First-principles data

ZrAl2Si (I4/mmm) by PBEsol -> electronic DOS in a window of about ±0.2 eV centered on the Fermi energy 0.427 states/eV per atom, ⟨v<sub>F</sub>⟩ 5.092 10⁵ m/s, shear modulus (VRH average) 81.33 GPa, Hill Young's modulus E<sub>H</sub> 198.7 GPa, elastic constant C<sub>11</sub> 217.7 GPa, elastic constant C<sub>12</sub> 117.8 GPa
SrNiCu2 (R3m), (11-20) surface, 6.2 Å film by r2SCAN -> electronic DOS in a window of about ±0.2 eV centered on the Fermi energy 0.591 states/eV per atom
Zn<sub>3</sub>NbTi<sub>2</sub> (P4/mmm, No. 123), (110)-oriented surface, 6.0 Å film by PBEsol -> electronic DOS in a window of about ±0.2 eV centered on the Fermi energy 1.305 states/eV per atom
CuIrBa (C2/m, No. 12), (100)-oriented surface, 21.2 Å film by MS1 -> electronic DOS in a window of about ±0.2 eV centered on the Fermi energy 0.377 states/eV per atom
TiNiGe2 (P4/nmm), (101) surface, 10.1 Å film by AM05 -> electronic DOS in a window of about ±0.2 eV centered on the Fermi energy 0.675 states/eV per atom
AuIn2Sn2Sb (R-3m), (11-20) surface, 8.1 Å film by PBEsol -> electronic DOS in a window of about ±0.2 eV centered on the Fermi energy 0.605 states/eV per atom
CoCr (Pmma, No. 51), (001)-oriented surface, 12.9 Å film by r2SCAN -> electronic DOS in a window of about ±0.2 eV centered on the Fermi energy 1.088 states/eV per atom
RhMnCaP<sub>2</sub> (I-4m2, No. 119) by r2SCAN -> electronic DOS in a window of about ±0.2 eV centered on the Fermi energy 0.386 states/eV per atom